Calculated properties

r²SCAN run on hexagonal La2O3 [P-3m1], migration of the calcium interstitial, path: the lowest for long-range travel within one plane, charge +2 (remark: it may have changed its form; not checked against measurements) finished: migration barrier at +2% biaxial strain in the (001) plane = 2.139 eV
HSE06 run on c-Si, bismuth–vacancy pair (E center), charge 0, spin 1/2, about Cs symmetry, nucleus: Si with 4 Si at 2.36 Å, 3.84 Å from the atom with the most spin, mean of 2 alike (remark: the ground state is unsure; may be spin-contaminated; the isotropic part lacks core polarization) finished: principal ²⁹Si hyperfine value (smallest in size) = -19.9 MHz, principal ²⁹Si hyperfine value (middle in size) = -20.7 MHz, principal ²⁹Si hyperfine value (largest in size) = -33.4 MHz